Formula & Symmetry & Case & Method & Remark & Result & expt. \\
\hline
Fe₂VSe₄ & No. 12 & atomically thin sheet, 1 ML & rev-vdW-DF2 & - & N(E) within ~0.2 eV of EF 0.649 states/eV per atom; spin polarization near EF -9.22 %; highest spin moment of any atom 2.310 Bohr magnetons & - \\
tetragonal molybdenum disilicide(100) slab & - & thickness t = 8.0 Å & PBEsol & - & N(E) within ~0.2 eV of EF 0.575 states/eV per atom & - \\
trigonal Te & P3121 & - & PBE & - & lattice constant a 4.496 angstrom; cell length c 5.943 angstrom; density 6.111 g/cm3; average nearest-neighbor distance 2.884 angstrom; minimum distance between any two atoms 2.884 angstrom & a = 4.45, c = 5.91 Å (298 K), density 6.2 g/cm³ (A8, 293 K) \\
Sb₄Te₅Se & - & atomically thin sheet & PBEsol & doubtful & valence band maximum below the vacuum level 4.97 eV & - \\